Calculated properties

Formula; System; Method; Remark; Result
CH3CHCH2* → CH3CCH2* + H* on Hf/N-terminated HfN(100); -; rev-vdW-DF2; this method missed its lab check; "activation barrier from the adsorbed reactant 0.91 eV; energy of the transition state relative to the gas-phase reactant -0.02 eV"
surface reaction cyclo[CH2CH2CH2CH2CH](ads) → cyclo[CH2CH2CH2CHCH](ads) + H(ads) on RuAl(110) with mixed Al/Ru termination; -; r2SCAN+rVV10//rev-vdW-DF2; "the same calculation in rev-vdW-DF2 missed its lab check; the slab's lower magnetic state isn't used"; activation barrier from the adsorbed reactant 0.07 eV
reaction HF* → F* + H* on Al-terminated Al3Ti(110) precovered with 15.0 F per nm²; 1.4 nm² cell; r2SCAN+rVV10//rev-vdW-DF2; "the same calculation in rev-vdW-DF2 missed its lab check on clean surfaces' barriers; the surface itself rearranges; the layer rearranges into a lower form than its reference; the layer has a lower arrangement that the search missed; the barrier may be too high, as the path starts above the reactants' lowest state; counts from the reactant's rearranged layer; the top may be too high, as its layer is in a higher form than the reactant's; may include a further rebuilding of the surface; a lower path, on which other bonds change too, may exist; the saddle is mainly another motion than the bond's breaking"; activation barrier from the adsorbed reactant 1.73 eV
decomposition of surface-bound HCOOH to surface-bound CHOH and O on Ru(0001) with 2.0 coadsorbed CH2CHCHCH2 per nm²; 1.02 nm² cell; r2SCAN+rVV10//rev-vdW-DF2; the same calculation in rev-vdW-DF2 missed its lab check on clean surfaces' barriers; "activation barrier from the adsorbed reactant 0.77 eV; energy of the transition state less that on the clean surface, both relative to the gas 0.26 eV"